First-principles data

Formula	Theory	Remark	Surface migration energy by the hopping mechanism, easiest direction [eV]
Y adatom on Ir(111)	r²SCAN+rVV10	this method missed its lab check on barriers	0.249
Y adatom on Ni(111)	r²SCAN+rVV10	this method missed its lab check on barriers	0.057